DFT results

According to r2SCAN+rVV10, the Pt(111)/wz-AlN(0001)/Pt(111) heterostructure under short-circuit conditions (8 cation planes thick, fcc Pt strained to fit the film, abrupt single-domain model, with 1 N added for each outermost cation at its top interface, polarized toward the top interface, planes counted from the interface that the polarization points away from) (remark: not checked against measurements; an electrode reconstructed) has a local density of states at the Fermi energy in cation plane 1 of 0.0065 per eV per cation, a local density of states at the Fermi energy in cation plane 2 of 0.0010 per eV per cation, a local density of states at the Fermi energy in cation plane 3 of 0.00011 per eV per cation, a local density of states at the Fermi energy in cation plane 4 of 1.2e-05 per eV per cation, a local density of states at the Fermi energy in cation plane 5 of 8.6e-06 per eV per cation and a local density of states at the Fermi energy in cation plane 6 of 0.00011 per eV per cation.
At the r2SCAN+rVV10 level, a shorted capacitor of wurtzite Al0.86B0.14N (0001) between W(111) electrodes (8 cation planes thick, ordered alloy with zigzag chains of the rarer cation, bcc W strained to fit the film, abrupt single-domain model, planes counted from the interface that the polarization points away from) (remark: not checked against measurements) shows a local density of states at the Fermi energy in cation plane 1 of 0.0073 per eV per cation, a local density of states at the Fermi energy in cation plane 2 of 0.00066 per eV per cation, a local density of states at the Fermi energy in cation plane 3 of 7.7e-05 per eV per cation, a local density of states at the Fermi energy in cation plane 4 of 1.2e-05 per eV per cation, a local density of states at the Fermi energy in cation plane 5 of 6.2e-05 per eV per cation and a local density of states at the Fermi energy in cation plane 6 of 0.00038 per eV per cation.
At the r2SCAN+rVV10 level, a zero-bias junction of FE Hf0.5Zr0.5O2(001) (Pca2_1) with Ti-terminated TiN(111) on both sides (8 cation planes thick, ordered alloy, rock-salt TiN strained to fit the film, abrupt single-domain model, polarization counted from cubic fluorite, polarized from bottom to top, with one added H atom between cation planes 7 and 8 from the bottom, one per 79 Å², neutral cell, planes counted from the interface that the polarization points away from) (remark: not checked against measurements; the film became distorted at an interface) shows a local density of states at the Fermi energy in cation plane 1 of 0.22 per eV per cation, a local density of states at the Fermi energy in cation plane 2 of 0.012 per eV per cation, a local density of states at the Fermi energy in cation plane 3 of 0.0016 per eV per cation, a local density of states at the Fermi energy in cation plane 4 of 0.00020 per eV per cation, a local density of states at the Fermi energy in cation plane 5 of 0.00061 per eV per cation and a local density of states at the Fermi energy in cation plane 6 of 0.0087 per eV per cation.
According to r2SCAN+rVV10, a shorted capacitor of wurtzite Al0.67Sc0.33N (0001) between Pt(111) electrodes (8 cation planes thick, ordered alloy with zigzag chains of the rarer cation, fcc Pt strained to fit the film, abrupt single-domain model, polarized from bottom to top, with one added H atom in the layer of cation plane 4 from the bottom, one per 55 Å², neutral cell, planes counted from the interface that the polarization points away from) (remark: not checked against measurements) has a local density of states at the Fermi energy in cation plane 1 of 0.020 per eV per cation, a local density of states at the Fermi energy in cation plane 2 of 0.0036 per eV per cation, a local density of states at the Fermi energy in cation plane 3 of 0.00049 per eV per cation, a local density of states at the Fermi energy in cation plane 4 of 9.8e-05 per eV per cation, a local density of states at the Fermi energy in cation plane 5 of 0.00026 per eV per cation and a local density of states at the Fermi energy in cation plane 6 of 0.00059 per eV per cation.